DFT results

1. Na2TeI6 in P-31m: rVV10 harmonic mean of the directional hole effective masses 0.990 m0, arithmetic mean of the Voigt and Reuss shear moduli 4.76 GPa, modulus of elasticity (Hill average) 12.65 GPa, elastic stiffness constant C11 23.43 GPa, elastic stiffness constant C12 8.39 GPa
2. LiCuInAlSe4 in No. 82: GGA-PBEsol elastic stiffness constant C33 71.26 GPa, elastic stiffness constant C44 24.95 GPa, highest Γ-point phonon frequency of the simulation cell 389.4 cm⁻¹, formation energy referenced to the I-4 phases of Cu2InAlSe4 and Li2InAlSe4 7.088 meV per atom, Hill-averaged Poisson ratio 0.326, longitudinal sound speed in the polycrystalline material 4.027 km/s
3. Ta5W4 in No. 164: mBEEF V/N 16.3 A^3/atom
4. Ta8ZrNb in No. 2: AM05 electronic DOS in a window of about ±0.4 eV centered on the Fermi energy 1.422 states/eV per atom